First-principles data

Crystal  Symmetry  Case  Functional  Remark  Result
SrAu<sub>2</sub>O<sub>2</sub>  I4<sub>1</sub>/amd, #141  -  HSE  -  mass density 9.580 g/cm3; average nearest-neighbor distance 2.109 Å; cell length a 5.917 Å; lattice parameter c 10.17 Å; mean distance d<sub>avg</sub> of the 2 nearest atoms from the Au site 2.030 Å
TiPdAl  P6<sub>3</sub>/mmc, #194  -  EAM (force field)  without LO-TO splitting  highest phonon wavenumber at q = 0 (without LO–TO splitting) 289 1/cm
In<sub>5</sub>AlAs<sub>6</sub>  P-4m2, #115  -  DFT-LDA  -  formation energy -0.25 eV atom⁻¹
CaHfO<sub>3</sub>  R-3, #148  -  GGA-PBEsol  without LO-TO splitting  highest phonon wavenumber at q = 0 (without LO–TO splitting) 663 1/cm
AuAgIn<sub>4</sub>  P4/mmm, #123  -  HSE  -  DOS within ~0.4 eV of E<sub>F</sub> 0.299 states/eV per atom; highest zone-center phonon frequency of the computed cell 151.1 1/cm
Ga<sub>3</sub>AlN<sub>2</sub>P<sub>2</sub>  Amm2, #38  -  HISS  -  directional harmonic mean hole mass ⟨1/m<sub>h</sub>*⟩⁻¹ 0.328 mₑ
AgCu<sub>2</sub>SbO<sub>4</sub>  I-42m, #121  -  SevenNet-l3i5 (machine-learned potential)  doubtful: it relaxed to a cell whose proportions differ from the given one's by over 8%  lowest Γ-point phonon frequency excluding acoustic modes (imaginary reported as negative) -48.00 1/cm
D022 NbAl<sub>3</sub>  -  -2.4% (110) biaxial strain, out-of-plane dimension fixed  optB88-vdW  -  lowest Γ-point phonon frequency excluding acoustic modes (imaginary reported as negative) 170.2 1/cm
In<sub>2</sub>CuGa<sub>3</sub>O<sub>6</sub>  C2/m, #12  -  MACE-MPA-0 (machine-learned potential)  -  polycrystalline shear wave velocity 2.946 km/s; elastic Debye temperature θ<sub>D</sub> 420.8 K
HfMnAu<sub>4</sub>  P4/mmm, #123  external pressure of 8 GPa  MS-B86bl  -  calculated E<sub>gap</sub> 0.00 eV
Nb3CoAl3Ga2  P-62m  -  HSE12  doubtful: the cell isn't fully relaxed  calculated E<sub>gap</sub> 0.00 eV
SbP<sub>3</sub>  P1, #1  -  optB88-vdW  -  DOS within ~0.4 eV of E<sub>F</sub> 0.199 states/eV per atom